DFT results

K3BP2(110) surface [C2/c] was studied in r2SCAN+rVV10, where its γ_surf equals 0.34 J m-2.

Within r2SCAN meta-GGA, the (110) surface of MgSiAsP [Cc] is found to have a γ_surf of 0.99 J m-2.

Within r2SCAN meta-GGA, La3Pd4(10-10) surface [R-3] is found to have a γ_surf of 0.94 J m-2.

Within r2SCAN meta-GGA, Ni7B3(20-21) surface [P63mc] (nonmagnetic calculation) is found to have a γ_surf of 2.56 J m-2.

GdIr3B2(10-11) surface [P6/mmm] was studied in r2SCAN meta-GGA, where its γ_surf equals 1.93 J m-2.

ZrTaN2(110) surface [P4/mmm] was studied in DFT-LDA, where its γ_surf equals 1.63 J m-2.

Within r2SCAN+rVV10, the (111) surface of Bi24PtSb7S48 [P1] is found to have a γ_surf of 0.30 J m-2.

Ti2HgN(20-21) surface [P63/mmc] was studied in GGA-PBEsol, where its γ_surf equals 1.86 J m-2.